Calculated properties

* barium aluminum selenide BaAl2Se4 in Cccm: r2SCAN density 4.117 g/cm³, mean distance to the nearest neighbour 2.533 Å, lattice constant a 6.207 Å, lattice constant b 11.46 Å, lattice constant c 11.50 Å, mean distance from Al to its 4 nearest neighbours 2.400 Å [experimental value: BaAl2Se4 (P4/nnc): density = 4.18 g/cm³ (directly measured density)]
* Mn6In3GaAl2 in Cm: r2SCAN density 6.786 g/cm³, mean distance to the nearest neighbour 2.759 Å, lattice constant a 8.144 Å, lattice constant b 7.831 Å, lattice constant c 6.449 Å, β of the conventional cell 108.3 °
* MgSc5Cu3Ni3 in Imm2: r2SCAN density 5.323 g/cm³, mean distance to the nearest neighbour 2.701 Å, lattice constant a 4.486 Å, lattice constant b 13.48 Å, lattice constant c 6.354 Å, mean distance from Cu to its 14 nearest neighbours 2.933 Å
* SrCa3Pd4Cu2Ge6 in Cm: r2SCAN density 6.288 g/cm³, mean distance to the nearest neighbour 2.613 Å, lattice constant a 8.656 Å, lattice constant b 8.510 Å, lattice constant c 8.845 Å, β of the conventional cell 104.1 °
* Ti6Sn2Pt intermetallic in P-62m: r2SCAN density 7.327 g/cm³, mean distance to the nearest neighbour 2.717 Å, lattice constant a 7.551 Å, lattice constant c 3.303 Å, mean distance from Sn to its 9 nearest neighbours 2.852 Å
* Cu8In6Sn6Bi3Sb in Pm: r2SCAN density 8.180 g/cm³, mean distance to the nearest neighbour 2.745 Å, lattice constant a 7.785 Å, lattice constant b 4.487 Å, lattice constant c 15.65 Å, β of the conventional cell 99.39 °
* ordered SnZr0.5Ti0.5S2Se2 in P-1: r2SCAN+D3(BJ) density 4.790 g/cm³, mean distance to the nearest neighbour 2.552 Å, lattice constant a 7.090 Å, lattice constant b 7.094 Å, lattice constant c 7.314 Å, mean distance from Zr to its 6 nearest neighbours 2.642 Å
* ordered Ga2S2Te0.5Se0.5 in Imm2: HSE06 density 3.966 g/cm³, mean distance from Te to its 2 nearest neighbours 2.553 Å, mean distance from Se to its 2 nearest neighbours 2.356 Å
* FeZn2Al3Ga3 in P-62m: r2SCAN density 5.885 g/cm³, mean distance to the nearest neighbour 2.526 Å, lattice constant a 7.083 Å, lattice constant c 3.096 Å, mean distance from Al to its 8 nearest neighbours 2.657 Å, mean distance from Ga to its 8 nearest neighbours 2.734 Å
* scandium aluminum indium nitride ScAl2In3N6 in P31m: PBEsol density 5.414 g/cm³, mean distance to the nearest neighbour 1.984 Å, lattice constant a 5.863 Å, lattice constant c 5.433 Å, mean distance from Al to its 4 nearest neighbours 1.935 Å, mean distance from Sc to its 4 nearest neighbours 2.143 Å
* HfFe2Ni3 intermetallic in Imm2: r2SCAN density 10.18 g/cm³, mean distance to the nearest neighbour 2.460 Å, lattice constant a 4.679 Å, lattice constant b 4.852 Å, lattice constant c 6.699 Å, mean distance from Fe to its 6 nearest neighbours 2.364 Å
* GeBiSbTe4 in Cm: rev-vdW-DF2 density 6.675 g/cm³, mean distance to the nearest neighbour 2.997 Å, lattice constant a 28.66 Å, lattice constant b 4.284 Å, lattice constant c 7.433 Å, β of the conventional cell 94.86 °